{"compound": "tetragonal Ac2TcO5", "space_group": "I4/m, no. 87", "method": "r2SCAN meta-GGA", "mn* parallel to the (001) plane [mₑ]": 6.8, "effective mass of electrons along the crystallographic c axis [mₑ]": 10}
{"compound": "monoclinic C8H14ClN3O4S", "space_group": "P21, no. 4", "method": "r2SCAN+rVV10", "me* along a [mₑ]": 26}
{"compound": "Li2MnI4", "space_group": "I-42m", "method": "r2SCAN+U+rVV10", "mn* parallel to the (001) plane [mₑ]": 22}
{"compound": "C16H20INO2", "space_group": "P-1", "method": "r2SCAN+rVV10", "effective mass of electrons at an angle of 13° to [101] [mₑ]": 18, "effective mass of electrons at an angle of 15° to [10−1] [mₑ]": 25}
{"compound": "trigonal BaBiPuO6", "space_group": "P-31c, no. 163", "method": "r2SCAN meta-GGA", "mn* parallel to the (001) plane [mₑ]": 13}
{"compound": "K4La3NpTe8", "space_group": "R-3m", "method": "r2SCAN+rVV10", "mn* parallel to the (001) plane [mₑ]": 0.58, "effective mass of electrons along the crystallographic c axis [mₑ]": 0.83}
{"compound": "triclinic CdFeCl14", "space_group": "P1, no. 1", "method": "r2SCAN+rVV10", "me* along [1−10] [mₑ]": 31}
{"compound": "monoclinic C11H8BrN3O3", "space_group": "P21, no. 4", "method": "r2SCAN+rVV10", "electron effective mass along the b axis [mₑ]": 34}
{"compound": "monoclinic TlGeF3", "space_group": "P21/m, no. 11", "method": "r2SCAN+rVV10", "electron effective mass along the b axis [mₑ]": 0.51, "electron mass 14° off the ab-plane normal [mₑ]": 1.2, "conduction-band effective mass at 14° from the a axis [mₑ]": 2.9}
{"compound": "rhombohedral Li3BaCrN3", "space_group": "R-3, no. 148", "method": "r2SCAN meta-GGA", "mn* parallel to the (001) plane [mₑ]": 4.2, "effective mass of electrons along the crystallographic c axis [mₑ]": 5.7}
{"compound": "triclinic BaCa2Si3O9", "space_group": "P-1, no. 2", "method": "r2SCAN meta-GGA", "electron effective mass me* (20° off the b-axis) [mₑ]": 0.44, "effective electron mass at 29° to the c direction [mₑ]": 0.47, "me* at 19° from the (100) plane normal [mₑ]": 0.48}
{"compound": "monoclinic PuH2Br6", "space_group": "C2/c, no. 15", "method": "r2SCAN+rVV10", "effective mass of electrons along the crystallographic c axis [mₑ]": 14}